When triclinic Ag2MgHgAs2S6 [P1] is calculated with DFT (LDA), the calculated bandgap energy is 1.35 eV.